compound, case, theory, Ta-N Wiberg bond order (bond to the leaving group), intrinsic atomic orbital charge on the central Ta [e], intrinsic atomic orbital charge on the leaving N [e]
second transition state in the aqueous cleavage of the Ta-N bond of TaO(OH)2-NHTaO(OH)2 (a cluster model of the oxidised surface of a nitride of Ta) by HO2⁻ (keeping its O-O bond), "3 further explicit waters, etchant at 1 mol/L, a path on which the metal first binds the new group; at this point: Ta-N breaks", ωB97M-V/SMD//B3LYP-D4, 0.04, 1.89, -0.93
intermediate in the aqueous cleavage of the Ta-N bond of TaO(OH)2-NHTaO(OH)2 (a cluster model of the oxidised surface of a nitride of Ta) by HO2⁻ (keeping its O-O bond), "3 further explicit waters, etchant at 1 mol/L, a path on which the metal first binds the new group; at this point: with the bond whole and a new group other than water on the metal", ωB97M-V/SMD//B3LYP-D4, 0.41, 1.96, -0.97